Calculated properties

Task: estimate the r2SCAN result for Ga2GeLaPt [Fmm2].
Answer: lattice parameter c 10.53 Å, density 9.014 g/cm3, ⟨d_NN⟩ 2.608 Å, avg. distance from Ga to its 4 NNs 2.610 Å and avg. distance from Ge to its 4 NNs 2.666 Å

Task: estimate the WC result for Mg6S5Se [C2/m].
Answer: theoretical minimum direct band gap 2.620 eV

Task: estimate the HSEsol result for a (10-11)-oriented In2Te3 surface [R-3c] (6.1 Å thick layer).
Answer: theoretical energy band gap 1.21 eV
Experimentally, bulk In2Te3 (sphalerite, F-43m) has a band gap of 1.04 eV.

Q: What does r2SCAN give for CaIrSn3 [I4mm]?
A: The volume per atom is 25.1 Å³/atom.

Task: estimate the r2SCAN result for Sr substituting for Eu in EuNiSi2 [Cmcm] (1 in 8) (remark: not the ground state).
Answer: electronic DOS in a window of about ±0.4 eV centered on the Fermi energy 1.367 states/eV per atom, electron spin polarization in an energy window around E_F 70.51 %, total magnetization of the cell 47.35 μB and maximum spin magnetic moment on a single atom 6.687 μB

Q: What does HSE06 give for CuAgCdSnSe4 [C2] (remark: doubtful: it includes the strain energy of another functional's geometry)?
A: The mixing energy relative to Cu2CdSnSe4 and Ag2CdSnSe4 in the I-42m structure is 0.300 meV per atom.

Task: estimate the r2SCAN result for Fe5Si3 [I4/mcm].
Answer: electronic DOS in a window of about ±0.4 eV centered on the Fermi energy 0.517 states/eV per atom, electron spin polarization in an energy window around E_F -53.61 % and maximum spin magnetic moment on a single atom 2.205 μB
Experimentally, Fe5Si3 (D8_8 (Mn5Si3 type), P63/mcm) has an ordered moment of 1.05 μB (for Fe, 0 K, 4d site).

Task: estimate the HSE06 result for AgPdSr2 [P2_1/m] (remark: doubtful: it includes the strain energy of another functional's geometry).
Answer: E_form -0.49 eV atom⁻¹

Q: What does B3PW91 give for a neutral Ni vacancy in NiMn2O4 [Imma] (28-atom cell)?
A: The theoretical largest gap near E_F is 1.359 eV, the theoretical E_gap (HOMO-LUMO) is 1.359 eV, the total magnetization of the cell is 0.000 μB and the maximum spin magnetic moment on a single atom is 4.365 μB.

Task: estimate the MS2 result for Ag2BrCl [I-42d] (remark: doubtful: it includes the strain energy of another functional's geometry).
Answer: E_form -0.31 eV atom⁻¹

Q: What does r2SCAN give for a neutral H interstitial in Rb2ScInCl6 [R-3] (30-atom cell) (remark: doubtful: the result may have an error that comes from the set-up or the analysis)?
A: The maximum spin magnetic moment on a single atom is 0.171 μB.

Q: What does PBEsol give for a neutral H interstitial in Cu2MnZrS4 [Fmm2] (32-atom cell)?
A: The max. displacement of host atoms is 0.373 Å.

Task: estimate the SevenNet-0 (machine-learned potential) result for a (100)-oriented Ca2CuPd2 surface [Fdd2] (9.6 Å thick layer).
Answer: surface formation energy 0.83 J m-2

Task: estimate the PBEsol result for a Ca substitutional on Mg (Ca_Mg) (6-fold site) in Mg2O4Pd [Imma] (1 out of 16).
Answer: substitution energy E_sub 0.15 eV

Task: estimate the MACE-MPA-0 (machine-learned potential) result for an Al substitutional on Sc (Al_Sc) in O6ScY3 [Cmc2_1] (1 out of 4).
Answer: substitution energy E_sub 0.89 eV

Q: What does HSE06 give for Ba3F3N [P2_1/m]?
A: The E_form is -2.72 eV atom⁻¹.

Q: What does PBEsol give for CuHf5Rh4 [P4/mmm]?
A: The minimum optical phonon frequency ω_min at the Γ point (imaginary modes negative) is 40.98 cm⁻¹.

Q: What does TM give for a (10-10)-oriented FrI2K surface [R-3m] (9.0 Å thick layer) (remark: doubtful: it includes the strain energy of another functional's geometry)?
A: The surface formation energy is 0.21 J m-2.

Task: estimate the HISS result for a (11-20)-oriented BaP2Pd2Sr surface [P-3m1] (6.2 Å thick layer).
Answer: E_vac − E_F 2.85 eV

Task: estimate the HISS result for a (110)-oriented HgS3Zn2 surface [P2_1] (11.4 Å thick layer).
Answer: IP 6.90 eV

Q: What does r2SCAN give for BiGaSe3 [P2_1/m]?
A: The volume per atom is 31.1 Å³/atom.

Q: What does PBEsol give for a (100)-oriented CrFrK2O4 surface [I-42m] (15.9 Å thick layer)?
A: The net magnetic moment μ is 0.12 μ_B/atom.

Q: What does HSE06+D3(BJ) give for a nanosheet of NbSe5 [Cmcm] (2 monolayers)?
A: The electronic DOS in a window of about ±0.2 eV centered on the Fermi energy is 0.224 states/eV per atom.

Q: What does r2SCAN give for a (11-20)-oriented AsMo surface [P-6m2] (6.6 Å thick layer)?
A: The E_vac − E_F is 4.62 eV.